compound; symmetry; theory; result
ErZn5; P63/mmc; r²SCAN; "number of electrons in occupied 5d states per Er atom 3.0; mean energy of the filled erbium 5d states measured from the Fermi level -2.22 eV; number of electrons in occupied 3d states per Zn atom 10; mean energy of the filled zinc 3d states measured from the Fermi level -7.70 eV"
Zr2NiPdAg2In2; P-4m2, no. 115; r²SCAN; "number of electrons in occupied 4d states per Zr atom 3.1; mean energy of the filled zirconium 4d states measured from the Fermi level -2.25 eV; number of electrons in occupied 3d states per Ni atom 8.9; mean energy of the filled nickel 3d states measured from the Fermi level -1.63 eV; number of electrons in occupied 4d states per Pd atom 9.3; mean energy of the filled palladium 4d states measured from the Fermi level -3.29 eV"
Y3MoO7; C2221; r²SCAN+U; "number of electrons in occupied 4d states per Y atom 1.1; yttrium 4d band centre (filled states only, valence band top at zero) -3.62 eV; number of electrons in occupied 4d states per Mo atom 3.4; molybdenum 4d band centre (filled states only, valence band top at zero) -4.79 eV; number of electrons in occupied 2p states per O atom 4.9; oxygen 2p band centre (filled states only, valence band top at zero) -3.23 eV"
Zr5Pb3Te; P63/mcm; r²SCAN; "number of electrons in occupied 5s states per Te atom 1.6; mean energy of the filled tellurium 5s states measured from the Fermi level -13.24 eV; number of electrons in occupied 5p states per Te atom 4.2; mean energy of the filled tellurium 5p states measured from the Fermi level -4.98 eV"